First-principles data

At the HSE06 on r2SCAN geometries level, an O atom (bonded to 1 In and 2 Ga; 3.95 Å from the defect) at an O vacancy (charge 0; the missing O was bonded to 1 In and 2 Zn; nearest metals Zn at 1.7 Å, Zn at 1.7 Å, In at 2.5 Å, Ga at 3.6 Å and Zn at 3.6 Å) in amorphous InGaZnO4 (cooled at 270 K/ps) (remark: such values missed their lab check; a learned potential made the glass) shows a NQCC C_Q for ¹⁷O of 3.93 MHz.